Calculated properties

Neutral antisite In on the Hf sublattice (In_Hf) (site 1 of 2) in copper indium hafnium oxide (CuInHf₂O₆) (R3, no. 146) (supercell of 40 atoms) was studied in rVV10 (remark: doubtful), where its net spin moment of the cell equals 1 μB.
Within r²SCAN+D3(BJ), a neutral missing Mg atom (v_Mg) in magnesium yttrium hafnium oxide (MgY₂HfO₆) (R3, no. 146) (supercell of 40 atoms) (remark: doubtful: the cell isn't fully relaxed) is found to have a net spin moment of the cell of 2 μB and a largest spin moment on one atom of 0.548 μB.
Within r²SCAN+rVV10, a neutral missing Ga atom (v_Ga) (site 4 of 4) in indium gallium aluminum antimonide (In₃Ga₄AlSb₈) (Cm, no. 8) (supercell of 48 atoms) is found to have a net spin moment of the cell of 0.936 μB and a largest spin moment on one atom of 0.191 μB.
Substitutional Fe on the Ag site (Fe_Ag) in silver aluminum sulfide (AgAlS₂) (P3m1, no. 156) (on 1 of 9 sublattice sites) was studied in MS1, where its net spin moment of the cell equals 3 μB and its largest spin moment on one atom equals 2.733 μB.
Within DFT (PBEsol), a neutral missing Br atom (v_Br) (next to 2 Mg) in cesium rubidium magnesium bromide (CsRb₂MgBr₅) (Immm, no. 71) (supercell of 36 atoms) is found to have a net spin moment of the cell of 1 μB and a largest spin moment on one atom of 0.074 μB.
Within DFT (PBEsol), a neutral H interstitial defect (Hᵢ) in lithium iron oxide (LiFeO₃) (R3̄, no. 148) (supercell of 40 atoms) (remark: doubtful) is found to have a net spin moment of the cell of 0.333 μB and a largest spin moment on one atom of 2.070 μB.
A neutral P interstitial (Pᵢ) in potassium sodium phosphide (KNa₂P) (Pmmn, no. 59) (supercell of 32 atoms) was studied in r²SCAN+rVV10, where its net spin moment of the cell equals 1 μB and its largest spin moment on one atom equals 0.202 μB.
Within r²SCAN+rVV10, Mn substituting for Cu (site 1 of 4) in PdAu2Cu4Sn5 (P3m1) (1 in 12) (remark: doubtful) is found to have a net spin moment of the cell of 3.392 μB.